DFT results

With r²SCAN+U, at 300 K with vibrations, we obtain for MnU2O6 in P42/mnm an atomic volume at 300 K with phonon contributions (r2SCAN+U) of 14.26 A^3/atom.